Computed values

1. Al5NiRh4 in P4/m, No. 83: HSE06 hybrid DFT calculated E_gap 0.00 eV
2. ordered Zn0.5Cd0.5Sb2 in Pc, No. 7: DD-r²SCANH+SOC calculated E_gap 1.12 eV